Calculated properties

Calculations on a carbon-for-nitrogen substitution in Ca3B2N4 [No. 58] (site 4g at 0.08 0.75 0) with r2SCAN with HSE06 band edges yield an emission width at 300 K (electron capture at charge 0) of 0.59 eV. With HSE06 hybrid DFT, we obtain for a europium-for-yttrium substitution in YAP (yttrium orthoaluminate) an emission width at 300 K (hole capture at charge -1) of 0.69 eV. With r2SCAN with HSE06 band edges, we obtain for a tellurium-for-arsenic substitution in boron subarsenide [No. 166] (remark: further charges may be stable) an emission width at 300 K (hole capture at charge 0) of 0.31 eV. With r2SCAN+rVV10 with HSE06 band edges, we obtain for a selenium-for-bromine substitution in RbTi2Br9 [No. 13] (site 2f at 0.5 0.46 0.25) an emission width at 300 K (hole capture at charge -1) of 0.42 eV. Calculations on a selenium-for-phosphorus substitution in NaP15 [No. 2] (site 2i at 0.11 0.91 0.35) with r2SCAN+rVV10 with HSE06 band edges yield an emission width at 300 K (hole capture at charge 0) of 0.40 eV. With r2SCAN with HSE06 band edges, we obtain for a sodium vacancy in NaBa3TaO6 [No. 167] (remark: further charges may be stable) an emission width at 300 K (electron capture at charge 0) of 0.66 eV. Calculations on a silicon-for-nitrogen substitution in Ba2VN3 [No. 64] (site 8f at 0 0.1 0.37) with r2SCAN with HSE06 band edges yield an emission width at 300 K (hole capture at charge -1) of 0.36 eV. Calculations on a zirconium-for-lanthanum substitution in LaPdSbO6 [No. 149] with r2SCAN with HSE06 band edges (remark: further charges may be stable) yield an emission width at 300 K (hole capture at charge 0) of 0.61 eV.